W diffusion along the Σ13 (31-40)[0001] symmetric tilt grain boundary in hcp Ru | r2SCAN meta-GGA (remark: this method missed its lab check; may depend on the cell's width) | migration barrier of the W interstitial or interstitialcy (along [5-720]) 2.25 eV